Simulation summary

GGA-PBEsol predicts that an atomically thin sheet of InGe2SbS5 (remark: doubtful) has an ionization energy of 5.6 eV.

rSCAN predicts that an atomically thin sheet of WS2 (+4.5% uniaxial strain along a shortest lattice vector, other dimensions held) has an ionization energy of 5.8 eV.

r2SCAN+D4 predicts that a sheet of InSb3Se6 (remark: doubtful) has an ionization energy of 5.4 eV.

HSEsol predicts that an atomically thin sheet of GeSe has an ionization energy of 5.2 eV.

GGA-PBE predicts that an atomically thin sheet of GaTe has an ionization energy of 5.3 eV.

LDA predicts that an atomically thin sheet of CdSiCl6 has an ionization energy of 7.8 eV.

GGA-PBEsol predicts that a sheet of WMoSeS2Te (+1.6% uniaxial strain along a shortest lattice vector, other dimensions held) (remark: doubtful) has an ionization energy of 5.9 eV.

LDA predicts that an atomically thin sheet of ordered Cd0.5Zn0.5Cl2 (+3.6% biaxial strain in its plane) has an ionization energy of 8.1 eV.

r²SCAN predicts that an atomically thin sheet of BiBr3 has an ionization energy of 7.5 eV.

GGA-PBEsol gives an atomically thin sheet of Mo3S4Te2 (+1.6% uniaxial strain along a shortest lattice vector) (remark: doubtful) an ionization energy of 4.9 eV.

LDA gives an atomically thin sheet of ordered In0.375Ga0.625Se (+2% biaxial strain in its plane) an ionization energy of 5.9 eV.

GGA-PBEsol predicts that an atomically thin sheet of Sn2CO2 (+6% biaxial strain in its plane) has an ionization energy of 6.9 eV.

HSE06@PBE predicts that an atomically thin sheet of ordered In0.5Ga0.5Se (on the lattice of InGaS2) (remark: doubtful) has an ionization energy of 6.2 eV.

PBE+U predicts that an atomically thin sheet of AlOCl has an ionization energy of 7.9 eV.

GGA-PBE predicts that an atomically thin sheet of ordered W0.5Mo0.5S2 has an ionization energy of 5.7 eV.

HSE06@PBE predicts that a sheet of Hf2SnS3Se3 (+3% biaxial strain in its plane) has an ionization energy of 6.7 eV.

GGA-PBE gives an atomically thin sheet of PtSe2 an ionization energy of 5.7 eV.

GGA-PBE predicts that an atomically thin sheet of ordered GaSe0.5S0.5 (remark: doubtful) has an ionization energy of 6.1 eV.

revPBE predicts that a sheet of HfSn2Se6 (+0.75% biaxial strain in its plane) has an ionization energy of 5.7 eV.

HSEsol predicts that an atomically thin sheet of BaBrI (remark: doubtful) has an ionization energy of 7.9 eV.

HSE03 predicts that an atomically thin sheet of InGaS3 (on the lattice of InGaSe3) (remark: doubtful) has an ionization energy of 7.6 eV.

WC gives an atomically thin sheet of Sn2NBr an ionization energy of 5.6 eV.

rSCAN predicts that a sheet of MoSSe (+3% biaxial strain in its plane) (remark: doubtful) has an ionization energy of 5.4 eV.

GGA-PBE gives an atomically thin sheet of CdI2 an ionization energy of 6.4 eV.